Simulation summary

Q: What does HSE06+D3(BJ) give for a neutral Sb-on-Se antisite defect (Sb$_{Se}$) (next to 1 Al and 2 Sb) in AlSbSe$_{4}$ (C2/m, No. 12) (36-atom cell)?
A: The average DOS within approximately ±0.4 eV of the Fermi level is 0.205 states/eV per atom.

Q: What does r2SCAN+SOC give for a neutral Sr interstitial (Sr$_{i}$) in intermetallic Sr$_{3}$Ru$_{4}$Sn$_{4}$ (I$\bar{4}$2m, No. 121) (33-atom cell)?
A: The average DOS within approximately ±0.4 eV of the Fermi level is 0.648 states/eV per atom.

Q: What does HSEsol give for intermetallic Co$_{5}$Pd$_{3}$ (I4/mmm, No. 139)?
A: The average DOS within approximately ±0.4 eV of the Fermi level is 0.397 states/eV per atom, the DOS spin polarization near E$_{F}$ is -49.66 % and the maximum local spin moment is 2.233 Bohr magnetons.

Task: estimate the HSE result for a neutral Pt vacancy (V$_{Pt}$) in platinum dibismuthide (PtBi$_{2}$) (P$\bar{3}$m1, No. 164) (27-atom cell).
Answer: average DOS within approximately ±0.4 eV of the Fermi level 0.488 states/eV per atom

Q: What does GGA-PBEsol give for C substituting for N in Ti2N (P-3m1) (1 in 9)?
A: The average DOS within approximately ±0.4 eV of the Fermi level is 0.825 states/eV per atom.

Q: What does HSE give for Au substituting for Pt in L12 Pt3Sn (Pm-3m) (3.7% Au)?
A: The average DOS within approximately ±0.4 eV of the Fermi level is 0.184 states/eV per atom.

Task: estimate the r²SCAN result for a Zn-on-Ga substitution (Zn$_{Ga}$) in intermetallic La$_{6}$AuGa (C2/m, No. 12) (1 in 4) (remark: doubtful: the cells may differ in a second way, such as a distortion that only some of them made, so their differences needn't come from the stated change).
Answer: average DOS within approximately ±0.4 eV of the Fermi level 1.143 states/eV per atom

Q: What does r²SCAN give for Sr$_{4}$IrPt$_{3}$Si$_{4}$ (strontium iridium platinum silicide) (I$\bar{4}$2m, No. 121)?
A: The average DOS within approximately ±0.4 eV of the Fermi level is 0.472 states/eV per atom.

Q: What does HSE give for a neutral Ba vacancy (V$_{Ba}$) in Ba$_{2}$Mg$_{6}$Ge$_{3}$ (barium magnesium germanide) (P31m, No. 157) (33-atom cell)?
A: The average DOS within approximately ±0.4 eV of the Fermi level is 0.307 states/eV per atom.

Task: estimate the r2SCAN+D3(BJ)-ATM+SOC result for Sn substituting for In (site 1 of 2) in Pd12CuIn3 (P4/mmm) (1 in 6).
Answer: average DOS within approximately ±0.4 eV of the Fermi level 0.698 states/eV per atom

Q: What does r²SCAN give for a neutral O vacancy (V$_{O}$) (6-fold site) in SrNbO$_{3}$ (strontium niobium oxide) (I4/mcm, No. 140) (40-atom cell)?
A: The average DOS within approximately ±0.4 eV of the Fermi level is 0.299 states/eV per atom.

Q: What does HSE give for an Al-on-Si substitution (Al$_{Si}$) (10-fold site) in Y$_{5}$Si$_{3}$ (yttrium silicide) (Fmmm, No. 69) (1 in 12)?
A: The average DOS within approximately ±0.4 eV of the Fermi level is 0.760 states/eV per atom.

Task: estimate the HSE result for Ge substituting for Al in Hf3AlN2 (P63/mmc) (1 in 8).
Answer: average DOS within approximately ±0.4 eV of the Fermi level 0.231 states/eV per atom

Q: What does mBEEF give for intermetallic CoAgAl$_{2}$ (Fm$\bar{3}$m, No. 225)?
A: The average DOS within approximately ±0.4 eV of the Fermi level is 0.567 states/eV per atom.

Task: estimate the GGA-PBEsol result for intermetallic HfMoCr$_{4}$ (F$\bar{4}$3m, No. 216).
Answer: average DOS within approximately ±0.4 eV of the Fermi level 1.092 states/eV per atom

Task: estimate the GGA-PBEsol result for Ca2AlF8 (C2/m).
Answer: average DOS within approximately ±0.4 eV of the Fermi level 1.067 states/eV per atom, Voigt–Reuss–Hill shear modulus 26.93 GPa, VRH Young's modulus 71.88 GPa, isotropic Poisson ratio (VRH) 0.335, speed of sound (longitudinal, polycrystalline) 5.909 km/s and S-wave velocity of the polycrystalline material 2.945 km/s